Simulation summary

A freestanding 0.68-nm-thick (110)-oriented thin film of Ir in Fm3̄m, no. 225 (5-atomic-layer slab, ordered H adsorption on the top side at a coverage of 9.5 × 10¹⁴ atoms/cm², conduction along [11̄0] at 300 K) was studied in PBEsol on rescaled r²SCAN geometries (remark: not checked against measurements; functionals differ widely on its moments), where its ballistic conductance per width equals 15.0 G₀/nm, its ballistic conductance per cross-sectional area equals 1.71 ×10¹⁵ S/m², its ratio to the bulk's ballistic conductance per area equals 0.838, its ratio to the bulk's conductivity (at the same constant relaxation time) equals 0.491 and its ratio to the clean film's ballistic conductance (along the same crystal direction) equals 0.972.
CH₃CH₂CH₂_ads → CH₃CHCH₂_ads + H_ads on aluminum-terminated Al₃Ti(110) was studied in RPBE//rev-vdW-DF2 (remark: not checked against measurements), where its reaction energy (each species adsorbed separately) equals 0.90 eV.
the reaction RuCp2* → Ru(Cp)* + (Cp)* on Ru(0001) precovered with 7.5 H per nm² (1.59 nm² of surface per periodic cell) was studied in RPBE//rev-vdW-DF2 (remark: DFT didn't follow the whole path), where its energy of the transition state relative to the gas-phase reactant equals 2.30 eV.
An In atom (bonded to 5 O; 3.56 Å from the defect) at an O vacancy holding one H (charge +1; as H on metal; the missing O was bonded to 1 In and 3 Zn; nearest metals Zn at 1.9 Å, In at 1.9 Å, Zn at 2.0 Å, Zn at 3.1 Å and Zn at 3.2 Å) in low-density a-InGaZnO₄ model with ρ = 4.75 g·cm⁻³ was studied in HSE06 on r²SCAN geometries (remark: such values missed their lab check, which had only other elements; a learned potential made the glass; the sign means little, as η is near 1), where its quadrupole coupling C_Q of ¹¹⁵In equals 258 MHz.
Within PBE0-D3(BJ)//ωB97X-D3(BJ), the AlBr₂(CO)⁺ + Br + 2e⁻ channel in electron ionization of gaseous AlBr₃(CO) (remark: not checked against measurements) is found to have a thermochemical threshold energy at 0 K of 11.21 eV.
A C atom (bonded to 3 H and Si; one of 3 alike) of intact adsorbed SiMe3Cl on pristine (010) facet of Pnma NiSi (smallest lattice constant b) (areal coverage of 0.89 per square nanometer) was studied in r²SCAN ΔSCF on r²SCAN+rVV10 geometries (remark: not checked against measurements; the thin slab distorts; the surface is metastable, as it has a lower form; at best metastable, as a reacted form is lower; the hole is probably overscreened in this small cell), where its core-level C 1s binding-energy shift (relative to C bonded to 3 H and Si in gaseous SiMe3Cl, after adding the adsorbate-free surface's work function) equals -0.88 eV and its final-state (screening) part of the C 1s shift (relative to C bonded to 3 H and Si in gaseous SiMe3Cl, after adding the adsorbate-free surface's work function) equals -1.81 eV.
Within DD-PBE0 on HSE06 geometries, the B_Si-Hᵢ associate in beta-Si₃N₄ (charge -1, spin 1/2, about C1 symmetry, nucleus: Si with 4 N at 1.73 to 1.76 Å, 2.63 Å from the atom with the most spin) (remark: this charge is never the stable one) is found to have a net spin on the atom (in its Voronoi cell) of -0.001 electrons.
A Cl atom (bonded to B; one of 3 alike) of intact adsorbed BCl3 on (101) surface of α-cristobalite SiO₂ bearing 2.4 trimethylsiloxy and 2.4 OH groups per square nanometer (areal coverage of 0.61 per square nanometer) was studied in r²SCAN on r²SCAN+rVV10 geometries (remark: one of several forms of this termination; at best metastable, as a reacted form is lower), where its Bader charge of Cl (ground state) equals -0.71 e, its Bader charge of Cl (with the core hole, counting its charge) equals 0.03 e, its adsorbate's gain of Bader electrons with the core hole (which overstates the charge transfer) equals 0.12 and its range of the initial-state Cl 2p3/2 shifts over the like atoms (highest less lowest) equals 0.07 eV.